Simulation summary

intermediate in the aqueous cleavage of the Zr-N bond of ZrF3-NHZr(OH)3 (a cluster model of the oxidised surface of a nitride of Zr) by F⁻, 3 further explicit waters, etchant at 1 mol/L, a path on which the metal first binds the new group; at this point: with the bond whole and a new group other than water on the metal / ωB97M-V/SMD//B3LYP-D4 / Wiberg bond index of the Zr–N bond to the leaving group: 0.44 / intrinsic atomic orbital (IAO) charge on the Zr center: 1.84 e / IAO charge on the leaving N: -1.01 e / Wiberg bond order (WBO) of the new zirconium–oxygen bond: 0.62
the first transition state in the aqueous cleavage of the Zr-N bond of Zr(OH)3-NH2 (a cluster model of the oxidised surface of a nitride of Zr) by H3PO4, 3 further explicit waters, etchant at 1 mol/L, a path on which the metal first binds the new group; at this point: Zr-O forms / ωB97M-V/SMD//B3LYP-D4 / Wiberg bond index of the Zr–N bond to the leaving group: 0.35 / intrinsic atomic orbital (IAO) charge on the Zr center: 1.77 e / IAO charge on the leaving N: -0.79 e / Wiberg bond index of the forming Zr–O bond: 0.10